crystal, space group, system, theory, remark, result
sapphire (aluminum oxide), -, "(C_Al + Ga_Al) complex, in its lowest form at each charge", r²SCAN, not checked against measurements, "relaxation volume in charge state +1 with the Fermi level at the valence band maximum 5.0 Å3; relaxation volume for q = +1, E_F at the CBM 13.0 Å3; dΔE_f/dε for (001) in-plane biaxial strain (positive in tension), q = +1, ε_F = 0 at the VBM 60 meV/%; strain derivative of the defect formation energy for uniaxial stress along [100] (tensile strain positive), charge state +1, E_F at the VBM, minimum over defect orientations 17 meV/%; maximum strain derivative of the defect formation energy over orientations, uniaxial tension along [100], charge state +1, Fermi level at the VBM 25 meV/%"
germanium (Ge), -, "(V_Ge + F_i) complex, in its lowest form at each charge", r²SCAN, the spin is unsure, "relaxation volume in charge state -1 with the Fermi level at the valence band maximum -2.0 Å3; relaxation volume for q = -1, E_F at the CBM -9.4 Å3; biaxial strain coefficient of the defect formation energy ((001) plane, tensile positive), lowest value over all orientations, charge state -1, Fermi energy at the valence-band edge 1 meV/%; max. slope of formation energy vs. (001) biaxial tensile strain across orientational variants of the defect, q = -1, E_F = VBM 33 meV/%; strain derivative of the defect formation energy for uniaxial stress along [110] (tensile strain positive), charge state -1, E_F at the VBM, minimum over defect orientations -34 meV/%; maximum strain derivative of the defect formation energy over orientations, uniaxial tension along [110], charge state -1, Fermi level at the VBM 55 meV/%"
BN, F-43m, "Mg on B's site next to interstitial H, in its lowest form at each charge", DD-r2SCAN, not checked against measurements, "relaxation volume in charge state +1 with the Fermi level at the valence band maximum 12.2 Å3; relaxation volume for q = +1, E_F at the CBM 12.8 Å3; biaxial strain coefficient of the defect formation energy ((001) plane, tensile positive), lowest value over all orientations, charge state +1, Fermi energy at the valence-band edge -510 meV/%; max. slope of formation energy vs. (001) biaxial tensile strain across orientational variants of the defect, q = +1, E_F = VBM -480 meV/%; strain derivative of the defect formation energy for uniaxial stress along [110] (tensile strain positive), charge state +1, E_F at the VBM, minimum over defect orientations -286 meV/%; maximum strain derivative of the defect formation energy over orientations, uniaxial tension along [110], charge state +1, Fermi level at the VBM -229 meV/%"
wurtzite GaN, P63mc, "Mn on Ga's site next to interstitial H, in its lowest form at each charge", r²SCAN, the pair may not be bound; not checked against measurements, "relaxation volume in charge state +2 with the Fermi level at the valence band maximum 7.7 Å3; relaxation volume for q = +2, E_F at the CBM 19.2 Å3; dΔE_f/dε for (001) in-plane biaxial strain (positive in tension), q = +2, ε_F = 0 at the VBM -131 meV/%; strain derivative of the defect formation energy under uniaxial tension along [100], charge state +2, Fermi level at the VBM -44 meV/%"
aluminum nitride (AlN), -, "(Be_Al + H_i) complex, in its lowest form at each charge", r²SCAN, not checked against measurements, "Ω_rel at q = 0 0.1 Å3; dE_f/dε for biaxial strain in the (001) plane, tension positive, q = 0 100 meV/%; formation energy change per unit tensile strain under [100] uniaxial stress, defect charge 0 36 meV/%"
m-hafnia, -, "(Si_Hf + Sn_Hf) complex, in its lowest form at each charge", DD-r2SCAN, not checked against measurements, "Ω_rel at q = 0 2.5 Å3; dE_f/dε for biaxial strain in the (001) plane, tension positive, q = 0 208 meV/%; formation energy change per unit tensile strain under [100] uniaxial stress, defect charge 0 42 meV/%"
NbAl3, I4/mmm, "P migration by the interstitial mechanism, at the highest saddle for diffusion in three dimensions, P next to 4 Al and 2 Nb, host Al displaced off the lattice sites", r²SCAN, "rough, from a coarse k-mesh", relaxation volume ΔV_rel 21.3 Å3
4H-silicon carbide, P63mc, "(Be_Si + O_i) complex, in its lowest form at each charge", HSE06, not checked against measurements, "relaxation volume in charge state -2 with the Fermi level at the valence band maximum 7.7 Å3; relaxation volume for q = -2, E_F at the CBM 7.0 Å3; dΔE_f/dε for (001) in-plane biaxial strain (positive in tension), q = -2, ε_F = 0 at the VBM -13 meV/%; strain derivative of the defect formation energy for uniaxial stress along [100] (tensile strain positive), charge state -2, E_F at the VBM, minimum over defect orientations -21 meV/%; maximum strain derivative of the defect formation energy over orientations, uniaxial tension along [100], charge state -2, Fermi level at the VBM 28 meV/%"